According to DFT (r2SCAN), the (0001) face of TaRu3 intermetallic in R-3m, No. 166 (8.8 Å thick film) has a surface formation energy of 2.37 J/m².